compound  symmetry  system  functional  ballistic conductance per area (across the (0001) plane) [×10¹⁵ S/m²]  ballistic conductance per area (across the (10-10) plane) [×10¹⁵ S/m²]  ballistic conductance per area (across the (11-20) plane) [×10¹⁵ S/m²]  ballistic conductance per area (across the (10-11) plane) [×10¹⁵ S/m²]
SnAgSc  P6̄2m  r2SCAN-relaxed structure  hybrid DFT (HSE06)  0.130  0.0812  0.0786  0.120